Computed values

Q: What does r2SCAN+rVV10 give for PuCe2K2S6 (#12)?
A: The plasma frequency is 0.17 eV, the rms Fermi velocity is 0.14 ×10⁵ m/s, the resistivity times mean free path is 261 ×10⁻¹⁶ Ω m², the lowest plasma frequency is 0.03 eV, the highest plasma frequency is 0.23 eV and the resistivity times mean free path along best axis is 143 ×10⁻¹⁶ Ω m².

Q: What does DFT-r2SCAN give for Ni2RhPt (I-4m2)?
A: The plasma frequency is 4.70 eV, the rms Fermi velocity is 3.45 ×10⁵ m/s, the resistivity times mean free path is 9.06 ×10⁻¹⁶ Ω m², the lowest plasma frequency is 4.01 eV, the highest plasma frequency is 5.01 eV and the resistivity times mean free path along best axis is 8.06 ×10⁻¹⁶ Ω m².

Q: What does DFT-r2SCAN give for Ti5Ga3S (P63/mcm)?
A: The magnetic moment is 0.00 μB/atom.

Task: estimate the r2SCAN+U+rVV10 result for Li2Ni(CO3)2·4H2O (#14).
Answer: site moments (Ni) 1.72 μB

Q: What does r2SCAN+rVV10 shifted to the HSE06 gap give for C12H16FNO4 (#2)?
A: The refractive index at long wavelengths is 1.66, the electronic permittivity is 2.77, the refractive index at 589 nm is 1.69, the birefringence at long wavelengths is 0.212, the birefringence at 589 nm is 0.235 and the Abbe number is 34.

Task: estimate the DFT-r2SCAN result for GaZn2Mg (#63).
Answer: states at the Fermi level per eV per atom of its element (Zn 3d) 0.007, states at the Fermi level per eV per atom of its element (Ga 4s) 0.033 and states at the Fermi level per eV per atom of its element (Ga 4p) 0.35

Task: estimate the DFT-r2SCAN result for PdRuNb2 (#123).
Answer: colour CIELAB (L*) 84, colour CIELAB (a*) 0.00, colour CIELAB (b*) 2 and colour CIELAB (C*) 2

Task: estimate the r2SCAN+rVV10 result for HgCs3Br6 (#36).
Answer: volume 40.9 Å³/atom

Task: estimate the r2SCAN+U+rVV10 shifted to the HSE06 gap result for Fe2AgBr8 (#12).
Answer: theoretical onset above band gap 0.14 eV, onset of direct absorption at 10 per μm 1.01 eV, direct absorption at 589 nm 12 per μm and efficiency of an ideal solar cell 0.5 μm thick by direct absorption 22.8 %

Task: estimate the DFT-r2SCAN result for EuBiO5N (#8).
Answer: mean Bader charge (Eu) 1.85 e, mean Bader charge (Bi) 1.88 e, mean Bader charge (N) 0.82 e and mean Bader charge (O) -0.91 e

Q: What does DFT-r2SCAN give for Cu2NdGe2 (#139)?
A: The electrons per atom (filled shells, Nd 5d) is 2.3, the band centre from the Fermi level (filled shells, Nd 5d) is -2.71 eV, the electrons per atom (filled shells, Cu 3d) is 9.7, the band centre from the Fermi level (filled shells, Cu 3d) is -3.52 eV, the electrons per atom (filled shells, Ge 4s) is 1.4 and the band centre from the Fermi level (filled shells, Ge 4s) is -9.18 eV.

Task: estimate the DFT-r2SCAN result for AlPt2MgLa (#119).
Answer: electrons per atom (filled shells, Al 3p) 2.4 and band centre from the Fermi level (filled shells, Al 3p) -3.43 eV